First-principles data

According to HISS, interstitial O atom in the vicinity of the a-HfO$_{2}$/a-In$_{3}$GaZn$_{2}$O$_{8}$ interface (4.3 Å from interface 2 in the amorphous In$_{3}$GaZn$_{2}$O$_{8}$ layer, with 2 In and 2 Zn nearest neighbors at charge +2 versus 3 In and 1 Zn at charge -2) (remark: one site in one model; a metastable level in HSE06; includes a wider rearrangement of the stack; not converged with the cell's size; the same calculation in HSE06 missed its lab check) has a Fermi level above the amorphous In$_{3}$GaZn$_{2}$O$_{8}$ VBM at which charge states -1 and -2 have equal formation energy of 1.29 eV.
According to DFT-r2SCAN, N substituting for O near the a-Al$_{2}$O$_{3}$/a-In$_{3}$GaZn$_{2}$O$_{8}$ interface (a-In$_{3}$GaZn$_{2}$O$_{8}$ side, 0.1 Å from interface 1, local coordination 1 Al + 1 Ga + 1 In) (remark: one site in one model; one charge is only metastable; the glass itself may hold the carrier; includes a wider rearrangement of the stack; not converged with the cell's size; its depth differs with its charge; the same calculation in HSE06 missed its lab check) has a Fermi level above the amorphous In$_{3}$GaZn$_{2}$O$_{8}$ VBM at which charge states +2 and +1 have equal formation energy of 1.44 eV.